{"formula": "Sc3InO", "sg": "Pm-3m", "case": "(110) surface, ending in half a plane of Sc over ScInO", "xc": "r2SCAN meta-GGA", "work function Φ [eV]": 3.3}